Compound & Space group & Method & Remark & Incompressibility [GPa] \\
\hline
Pd2AuSn & P4/mmm, tetragonal & optB88-vdW & - & 138 \\
Sc2NiCu2 & I4/mmm, tetragonal & MACE-MPA-0 (machine-learned potential) & - & 100 \\
MnRu3Ge4 & R3, rhombohedral & PET-OMat-S (machine-learned potential) & - & 147 \\
V2MoGe & Ama2, orthorhombic & SevenNet-0 (machine-learned potential) & - & 197 \\
Mg2Ta2O7 & Fd-3m, cubic & MACE-MPA-0 (machine-learned potential) & - & 152 \\
TiRhCu4 & F-43m & SevenNet-l3i5 (machine-learned potential) & - & 193 \\
Mn3Fe9NiPt2 & Cm, monoclinic & MACE-MPA-0 (machine-learned potential) & - & 116 \\
Cs2SbF6 & Fm-3m, cubic & SevenNet-0 (machine-learned potential) & - & 12 \\
NiAu7 & I4/mmm, tetragonal & PBEsol & - & 179 \\
CaAl2Bi2 & P6_3/mmc, hexagonal & MACE-MPA-0 (machine-learned potential) & - & 39 \\
Sr2Pd3ZnGe4 & P-4m2, tetragonal & r²SCAN & - & 87 \\
MgNa2SnSe4 & I-4, tetragonal & PET-OMat-S (machine-learned potential) & doubtful: it relaxed to a cell whose proportions differ from the given one's by over 8% & 24 \\